Calculated properties

We ran DFT (r2SCAN) on ZnIr2Ni5 [Fmm2] and found that its ρλ along the worst axis is 12.6 ×10⁻¹⁶ Ω m² and its degree of spin polarization of the current is 51 %.
We ran r²SCAN+rVV10 on BaCu3Te3 [P63/m] and found that its ρλ along the worst axis is 59.8 ×10⁻¹⁶ Ω m².
When Cu4Pd2La3 [C2/m] is calculated with DFT (r2SCAN), the ρλ along the worst axis is 19.3 ×10⁻¹⁶ Ω m².
We ran DFT (r2SCAN) on Nb2Ti [C2/m] and found that its ρλ along the worst axis is 13.5 ×10⁻¹⁶ Ω m².